DFT results

When substitutional B on the Si site at the Mo(110)/4H-SiC(0001) interface (1.22×10¹⁴ per cm²) is calculated with HSE06 (remark: the cell has a built-in field; a lone dopant may differ; an idealized interface; the same calculation in r2SCAN failed its lab check on Si and Ge), the n-type Schottky barrier height is 1.80 eV and the Schottky barrier height to p-type material, φ<sub>Bp</sub> is 1.34 eV.
When the Pd<sub>2</sub>As/AlGaN<sub>2</sub>(10-10) contact is calculated with r2SCAN with HSE06 band edges (remark: this method failed its lab check), the n-type SBH is 2.27 eV and the p-type SBH is 1.92 eV.
We ran r2SCAN with HSE06 band edges on the LaIr<sub>2</sub>/boron phosphide (001) contact (remark: this method failed its lab check) and found that its n-type SBH is 1.44 eV and its p-type SBH is 0.51 eV.
We ran r2SCAN with hybrid band edges on La<sub>0.6</sub>Al<sub>0.4</sub>O<sub>1.5</sub> on gallium arsenide (remark: a learned potential made the glass; this method failed its lab check) and found that its electron tunneling barrier is 2.016 eV and its hole tunneling barrier is 2.72 eV.
When the D0a Cu<sub>3</sub>Al(001)/cubic silver bromide (100) interface is calculated with r2SCAN+rVV10 with HSE06 band edges (remark: this method failed a lab check: a barrier's change between two metals on one substrate), the n-type SBH is 1.19 eV and the p-type SBH is 0.76 eV.
We ran r2SCAN with HSE06 band edges on the Zr<sub>2</sub>Cu/diamond(110) contact (remark: this method failed its lab check) and found that its n-type SBH is 4.27 eV and its p-type SBH is 1.03 eV.
We ran r2SCAN with HSE06 band edges on the strontium/silicon(110) contact and found that its n-type SBH is 0.38 eV and its p-type SBH is 0.74 eV.
When the Sc<sub>5</sub>Si<sub>3</sub>/gallium nitride (0001) contact is calculated with r2SCAN with HSE06 band edges (remark: this method failed its lab check), the n-type SBH is 0.35 eV and the p-type SBH is 2.80 eV.
When Ti-for-Mo substitution at the MoSi<sub>2</sub>/Si interface, MoSi<sub>2</sub>(110) ∥ Si(001) (1.12×10¹⁴ per cm²) is calculated with r2SCAN (remark: another sort of site lies lower; an idealized interface; this method failed its lab check), the n-type Schottky barrier height is 0.57 eV and the Schottky barrier height to p-type material, φ<sub>Bp</sub> is 0.21 eV.
When VB2 on AlN(0001) is calculated with r2SCAN with HSE06 band edges (remark: this method failed its lab check), the n-type SBH is 2.85 eV and the p-type SBH is 2.76 eV.
We ran r2SCAN+rVV10 with HSE06 band edges on Cmcm ScGe2(010) on I4/m Ba2CaWO6(110) (remark: this method failed a lab check: a barrier's change between two metals on one substrate) and found that its n-type SBH is 0.49 eV and its p-type SBH is 3.75 eV.
When the NbAu<sub>2</sub>/α-Ga<sub>2</sub>O<sub>3</sub>(0001) contact is calculated with r2SCAN with HSE06 band edges (remark: this method failed its lab check), the n-type SBH is 0.29 eV and the p-type SBH is 4.33 eV.
When K on InGaAs2(110) is calculated with r2SCAN with HSE06 band edges (remark: this method failed a lab check: a barrier's change between two contacts on one III–V crystal; this method failed a lab check: a barrier's change between two nitrides or other such compounds on Si or Ge), the n-type SBH is -0.30 eV and the p-type SBH is 0.82 eV.
When the pyrite-type palladium diantimonide (100)/B1 magnesium oxide (100) interface is calculated with r2SCAN+rVV10 with HSE06 band edges (remark: this method failed a lab check: a barrier's change between two metals on one substrate), the n-type SBH is 4.73 eV and the p-type SBH is 1.97 eV.
When Rh2Sn on N-terminated diamond(001) is calculated with r2SCAN with HSE06 band edges (remark: this method failed its lab check), the n-type SBH is 3.48 eV and the p-type SBH is 1.82 eV.
When Y5Sn3 on Ge(111) is calculated with r2SCAN with HSE06 band edges (remark: this method failed its lab check), the n-type SBH is 0.42 eV and the p-type SBH is 0.23 eV.